Computed values

Calculations on the reaction W-O + H2S → W-SH + H-O of one molecule with one W-O bond in WO<sub>3</sub> with an amorphous structure (at one 1.7 Å bond picked for a low product, with the attacked W bonded to 4 O, and the leaving O to 1 W) with transition-state theory on r2SCAN+rVV10 (remark: not checked against measurements; a learned potential made the glass; other bonds change too; its cells are open ones, with large voids; the attacked bond doesn't fully break; no tunnelling or back reaction) yield a log10 of the prefactor in s⁻¹ (including the zero-point term, 25 °C) of 13.8, a log10 of the prefactor in s⁻¹ (including the zero-point term, 400 °C) of 12.9 and a log10 of the prefactor in s⁻¹ (including the zero-point term, 900 °C) of 12.7.